Computed values

Crystal  Space group  Method  Result
MgTa2O6  Pbcn  r2SCAN  rms displacement u_rms of O along [100] at T = 298 K 0.074 angstrom; u_rms(O) along b at 298 K 0.075 angstrom; O c-axis RMS displacement at 298 K 0.071 angstrom
hexagonal NiMn3  P6_3/mmc, #194  r2SCAN  Mn c-axis RMS displacement at 298 K 0.078 angstrom; u_rms of Mn perpendicular to c at 298 K 0.077 angstrom; Ni c-axis RMS displacement at 298 K 0.074 angstrom; u_rms of Ni perpendicular to c at 298 K 0.075 angstrom